Computed values

Formula	Space group	Case	Method	Remark	Axial hyperfine parameter b of ⁹¹Zr (defined by A∥ = a + 2b) [MHz]
HZO	#7	zirconium-site aluminum next to oxygen-site nitrogen, polar orthorhombic phase, Hf and Zr in alternate (001) planes, charge +1, spin 1/2, on the O site with 1 Hf and 2 Zr at a mean 2.11 Å, about C1 symmetry, nucleus: Zr with 7 O at 2.09 to 2.31 Å, 3.13 Å from the atom with the most spin	r²SCAN on HSE06 geometries	the isotropic part lacks core polarization; in a test radical the isotropic part was over 25% off the all-electron value	-2.32